Calculated properties

HfPtGe (space group Pnma, orthorhombic), point defect Sn_Ge, on 1 of 8 sublattice sites | HSE | calculated gap between filled and empty levels 0.000 eV
TlSe-type In0.5Ga0.5Te, point defect Zn_In, 25% Zn-doped | HSE | calculated gap between filled and empty levels 0.000 eV
SeO2 (space group Pmc21), Bi substituting for Se (site 2 of 2), 1 in 8 | HSE06+D3(BJ) | calculated gap between filled and empty levels 2.196 eV | net spin moment of the cell 1 μB | largest spin moment on one atom 0.683 μB
bixbyite In2O3 (space group Ia-3), Mn substituting for In (site 1 of 2), 1 in 16 | RS-DDH | calculated gap between filled and empty levels 2.298 eV | net spin moment of the cell 4 μB | largest spin moment on one atom 3.597 μB
In5GaAs4Sb2 (space group Pmm2, orthorhombic), point defect V_As^{0} (site 2 of 4), 24-atom host supercell | r²SCAN | calculated gap between filled and empty levels 0.000 eV
Cd4Hg3S6Se (space group P1) | LDA | calculated gap between filled and empty levels 0.045 eV
Mg2IrInO6 (space group R3, rhombohedral), point defect V_Mg^{0} (site 2 of 2), 40-atom host supercell | vdW-DF-cx (remark: not the ground state; doubtful: the moment doesn't fit the electron count, so bands are partly filled on this k-mesh) | calculated gap between filled and empty levels 0.000 eV
ordered InTe0.5Se0.5 (space group P-6m2, hexagonal), point defect As_Te, 25% As-doped | PBEsol+D3 | calculated gap between filled and empty levels 0.000 eV
SO3 (space group P21/c, monoclinic), point defect Sb_S, on 1 of 8 sublattice sites | HISS | calculated gap between filled and empty levels 3.541 eV | net spin moment of the cell 1 μB | largest spin moment on one atom 0.861 μB
ordered Ge0.1875Si0.8125 (space group C2, monoclinic), point defect V_Ge^{0} (site 2 of 2), 48-atom host supercell | GFN1-xTB (tight binding) | calculated gap between filled and empty levels 0.000 eV
HfSeTe (space group I-4m2) | GGA-PBEsol | calculated gap between filled and empty levels 0.000 eV
D4 AgSbTe2 | r²SCAN | calculated gap between filled and empty levels 0.000 eV